Simulation summary

Calculations on the (010) face of monoclinic RuRh₂Pt₆ (C2/m) (3.9 Å slab) with DFT-HSE06 (remark: doubtful: it includes the strain energy of another functional's geometry) yield an E_surf of 2.3 J/m^2. With HISS+SOC, we obtain for the (110) face of tetragonal TaWMo (I4mm) (13.5 Å slab) (remark: doubtful: it includes the strain energy of another functional's geometry) an E_surf of 3.5 J/m^2. With DFT-PBEsol, we obtain for the (11-20) surface of Rh2Zn4GeSi (P-6m2) (10.2 Å film) (remark: doubtful: the cells may differ in a second way, such as a distortion that only some of them made, so their differences needn't come from the stated change) an E_surf of 1.5 J/m^2. With DFT-PBEsol, we obtain for the (101̄0) face of hexagonal Zr₃RhNi₂Ga₃ (P6̄2m) (6.0 Å slab) an E_surf of 2.4 J/m^2. With r2SCAN+SOC, we obtain for the (10-10) surface of Mg3Y3IrZn2 (P-62m) (18.5 Å film) (remark: doubtful: it includes the strain energy of another functional's geometry) an E_surf of 1.1 J/m^2. Calculations on the (010) face of orthorhombic Ba₃Ge₄ (Immm) (7.5 Å slab) with HISS (remark: doubtful: it includes the strain energy of another functional's geometry) yield an E_surf of 0.8 J/m^2. With HSE12, we obtain for the (100) surface of Hf2NiZnN (P4/nmm) (10.2 Å film) (remark: doubtful: it includes the strain energy of another functional's geometry) an E_surf of 1.7 J/m^2. Calculations on the (110) face of orthorhombic CuInS₂ (Pnma) (9.2 Å slab) with r2SCAN+D3(BJ) (remark: doubtful: it includes the strain energy of another functional's geometry) yield an E_surf of 0.6 J/m^2. With DFT-HSE06, we obtain for the (010) surface of Cd3ZnS3Te (Cm) (10.3 Å film) an E_surf of 0.2 J/m^2. With DFT-r2SCAN, we obtain for the (110) surface of La4CuZn (P4/mmm) (10.5 Å film) an E_surf of 0.8 J/m^2. Calculations on the (110) face of tetragonal VRh₄Pt₄ (I4/mmm) (11.5 Å slab) with HISS (remark: doubtful: it includes the strain energy of another functional's geometry) yield an E_surf of 2.2 J/m^2. Calculations on the (001) face of orthorhombic SrZn (Pnma) (15.5 Å slab) with optB88-vdW (remark: doubtful: it includes the strain energy of another functional's geometry) yield an E_surf of 0.6 J/m^2. With PET-MAD-S 1.6 (machine-learned potential), we obtain for the (101̄0) face of trigonal Ti₂NbRu₆Al₃ (P3̄m1) (11.1 Å slab) an E_surf of 3.0 J/m^2. With DFT-HSE06, we obtain for the (110) face of cubic ScZrPtPd (F4̄3m) (9.3 Å slab) (remark: doubtful: it includes the strain energy of another functional's geometry) an E_surf of 1.3 J/m^2. Calculations on the (101̄0) face of hexagonal Y₆GaSb₂ (P6̄2m) (21.2 Å slab) with DFT-PBEsol yield an E_surf of 1.0 J/m^2. Calculations on the (100) surface of Ti2ZnAl3 (Cmmm) (5.8 Å film) with DFT-r2SCAN yield an E_surf of 2.0 J/m^2. Calculations on the (110) face of tetragonal TiRu₂Pt₂Al₃ (P4mm) (4.4 Å slab) with DFT-HSE06 (remark: doubtful: it includes the strain energy of another functional's geometry) yield an E_surf of 2.0 J/m^2. With r2SCAN+D3(BJ)-ATM, we obtain for the (110) face of half-Heusler TiRhSb (F4̄3m) (10.7 Å slab) an E_surf of 1.9 J/m^2. Calculations on the (110) surface of MnAuCuAl (F-43m) (6.5 Å film) with DFT-PBEsol yield an E_surf of 1.5 J/m^2. With vdW-DF3-opt1, we obtain for the (110) face of cubic MgScRhPd (F4̄3m) (8.9 Å slab) (remark: doubtful: it includes the strain energy of another functional's geometry) an E_surf of 1.6 J/m^2. Calculations on the (101̄0) face of hexagonal MoCr₂ (P6₃/mmc) (4.1 Å slab) with TM (remark: doubtful: it includes the strain energy of another functional's geometry) yield an E_surf of 3.6 J/m^2. Calculations on the (110) surface of MoCu (P4/mmm) (3.6 Å film) with optB86b-vdW (remark: doubtful: it includes the strain energy of another functional's geometry) yield an E_surf of 2.2 J/m^2. Calculations on the (100) face of tetragonal GaAl₄As₄Sb (I4̄m2) (6.1 Å slab) with DFT-HSE06 yield an E_surf of 0.8 J/m^2. Calculations on the (110) face of cubic AuCuSi (F4̄3m) (8.1 Å slab) with DFT (LDA) (remark: doubtful: it includes the strain energy of another functional's geometry) yield an E_surf of 1.1 J/m^2. Calculations on the (110) face of monoclinic Lu₂Zr₂O₇ (C2/m) (5.4 Å slab) with DFT-PBEsol yield an E_surf of 1.2 J/m^2. With vdW-DF3-opt1, we obtain for the (100) face of orthorhombic Au₂SnBi (Pmmn) (4.4 Å slab) (remark: doubtful: it includes the strain energy of another functional's geometry) an E_surf of 0.7 J/m^2. With DFT-r2SCAN, we obtain for the (101̄0) face of hexagonal Zr₂In (P6₃/mmc) (8.7 Å slab) an E_surf of 1.8 J/m^2. With DFT-PBEsol, we obtain for the (112̄0) face of trigonal Co₂AuCu₃Sn₆ (P312) (7.0 Å slab) an E_surf of 1.1 J/m^2. With WC, we obtain for the (112̄0) face of hexagonal CaBSi (P6̄m2) (10.6 Å slab) (remark: doubtful: it includes the strain energy of another functional's geometry) an E_surf of 1.6 J/m^2. With DFT-r2SCAN, we obtain for the (101) face of tetragonal Y₅Pd₄In (P4/mmm) (13.7 Å slab) an E_surf of 1.4 J/m^2. With MEAM (force field), we obtain for the (110) surface of TiNi4Al5 (P4/mmm) (8.1 Å film) an E_surf of 1.6 J/m^2. Calculations on the (100) face of monoclinic Hf₂Zr₃C₅ (C2/m) (4.7 Å slab) with SevenNet-0 (machine-learned potential) yield an E_surf of 3.6 J/m^2.